{"compound": "non-crystalline Ga2O3", "system": "Ga atom (neighbours O at 1.82, 1.88 and 1.88 Å; nearest metal Ga at 3.15 Å; 1.83 Å from the defect) with the most spin in its sphere at an O vacancy (charge +1; the missing O was bonded to 3 Ga; nearest metals Ga at 1.8 Å, Ga at 1.9 Å, Ga at 2.2 Å, Ga at 3.4 Å and Ga at 3.5 Å)", "method": "r2SCAN meta-GGA", "remark": "not checked against measurements; a learned potential made the glass; this method's Ga and In couplings were 30 to 70% too small in two measured radicals; the isotropic part lacks core polarization; this form is never the stable one in HSE06", "isotropic hyperfine parameter for ⁶⁹Ga [MHz]": 2505, "⁶⁹Ga hyperfine tensor principal component with the smallest absolute value [MHz]": 2429, "⁶⁹Ga HFC tensor principal value of intermediate magnitude [MHz]": 2430, "⁶⁹Ga hyperfine principal value (largest in magnitude) [MHz]": 2657}
{"compound": "a-In-Ga-O (cation ratio In:Ga = 1:5)", "system": "Ga atom (neighbours O at 1.89, 1.92, 2.02 and 2.04 Å; nearest metal Ga at 3.08 Å; 1.86 Å from the defect) with the most spin in its sphere at an O vacancy (charge +1; the missing O was bonded to 1 In and 2 Ga; nearest metals Ga at 1.9 Å, In at 2.2 Å, Ga at 2.4 Å, Ga at 3.4 Å and Ga at 3.7 Å)", "method": "LAK on r2SCAN geometries", "remark": "not checked against measurements; a learned potential made the glass; the isotropic part lacks core polarization; this form is never the stable one in HSE06", "isotropic hyperfine parameter for ⁶⁹Ga [MHz]": 2012, "⁶⁹Ga hyperfine tensor principal component with the smallest absolute value [MHz]": 1951, "⁶⁹Ga HFC tensor principal value of intermediate magnitude [MHz]": 1954, "⁶⁹Ga hyperfine principal value (largest in magnitude) [MHz]": 2132}